Simulation summary

Task: estimate the DFT (PBEsol) result for NiCuIn3 (space group #156).
Answer: density of electronic states g(E) within roughly 0.2 eV on either side of the Fermi level 0.264 states/eV per atom

Q: What does DFT (PBEsol) give for V6PN2 (space group #162) (shear strain of +2.25% between the [11-20] and [1-100] directions)?
A: The density of electronic states g(E) within roughly 0.2 eV on either side of the Fermi level is 0.728 states/eV per atom, the strain-induced change in total energy is 1.368 meV/atom and the τ is 1.619 GPa.

Task: estimate the rev-vdW-DF2 result for carborundum (space group #156) (P = 2 GPa).
Answer: density of electronic states g(E) within roughly 0.2 eV on either side of the Fermi level 0.186 states/eV per atom

Q: What does DFT-LDA give for elemental ruthenium (space group #225)?
A: The density of electronic states g(E) within roughly 0.2 eV on either side of the Fermi level is 1.023 states/eV per atom, the mean Fermi velocity ⟨v_F⟩ is 7.127 10⁵ m/s, the modulus of rigidity (Hill average) is 215.4 GPa, the VRH-averaged elastic modulus E is 539.6 GPa, the elastic constant C11 is 552.5 GPa and the elastic constant C12 is 268.2 GPa.
In experiments on Ru (hcp, P63/mmc), the shear modulus is 173 GPa and the Young's modulus is 414 GPa (293 K, static).